DFT results

Compound  Space group  System  Functional  Remark  Result  lab value
Ba2ScNbO6  Pmm2  -  PBEsol  -  ΔEf -3.18 eV/atom  -
hexagonal W₅Mo₂N₇  P-6m2, #187  +1% uniaxial strain along [0001]  PBEsol  -  electronic DOS in a window of about ±0.4 eV centered on the Fermi energy 0.525 states/eV per atom; strain energy 1.742 meV/atom; uniaxial stress (tension positive) 5.492 GPa  -
tetragonal GaScAl₂O₆  I-42m, #121  -  mBJ  -  computed Eg (direct) 3.828 eV  -
orthorhombic Sn₄CGe₃  Amm2, #38  -  PBE  -  electronic DOS in a window of about ±0.2 eV centered on the Fermi energy 0.172 states/eV per atom  -
rhombohedral TaNbMn₂Ru₄  R-3m, #166  -  MACE-MPA-0 (machine-learned potential)  -  G_Hill 108.7 GPa; Hill-averaged Young's modulus 282.9 GPa; C11 389.0 GPa; C12 166.5 GPa; C13 157.9 GPa; C33 401.8 GPa  -
tetragonal TaV₄Si₃  I4/mcm, #140  -  rev-vdW-DF2  -  average volume per atom 13.7 A^3/atom  -
cubic RbBr  Pm-3m, #221  +4.5% shear strain between [001] and [110]  LDA  -  mean NN distance 3.361 angstrom; minimum first-shell distance around Br 3.361 angstrom; largest Br–ligand distance in the first coordination shell 3.506 angstrom  -
trigonal TiPtSSe₃  P3m1, #156  -  PBEsol+D3(BJ)-ATM  -  electronic DOS in a window of about ±0.2 eV centered on the Fermi energy 0.310 states/eV per atom  -
CdHgSeTe  R3m  at 3 GPa  CHGNet 0.3.0 (machine-learned potential)  doubtful: it relaxed to a cell whose proportions differ from the given one's by over 8%  average volume per atom 30.6 A^3/atom  -
SrAl4O7  C2/c  -3.6% uniaxial strain along [100]  CHGNet 0.3.0 (machine-learned potential)  -  strain energy 5.330 meV/atom; uniaxial stress (tension positive) -3.496 GPa  -
tetragonal ReMn₅Pt₂  P4/mmm, #123  -  PBE  -  unit cell dimension a 3.775 angstrom; lattice constant c 7.358 angstrom; volumetric mass density 13.48 g/cc; mean NN distance 2.629 angstrom; minimum first-shell distance around Pt 2.623 angstrom; largest Pt–ligand distance in the first coordination shell 2.670 angstrom  -
cubic AuInFe₄Se₈  F-43m, #216  -  MACE-MPA-0 (machine-learned potential)  -  ΔEf -0.23 eV/atom  -
tetragonal KCu₂BN₂  I4/mmm, #139  -  PET-OMat-S (machine-learned potential)  doubtful: the cell is unstable against strain in DFT  C11 41.32 GPa; C12 135.8 GPa; C13 72.15 GPa; C33 158.8 GPa; C44 28.91 GPa  -
hexagonal WS₂  P6₃/mmc, #194  -  r2SCAN+D3(BJ)-ATM  -  ε(0) 10.6  -
W  Im-3m  -  PBE  -  K0 306 GPa  bulk modulus 311 GPa (293 K)
monoclinic PdPt₂Co₃O₆  C2/m, #12  -  r2SCAN  -  unit cell dimension a 4.897 angstrom; length of lattice vector b 8.482 angstrom; lattice constant c 6.155 angstrom; volumetric mass density 10.37 g/cc; mean NN distance 1.922 angstrom; angle β between the conventional lattice vectors a and c 105.4 °  -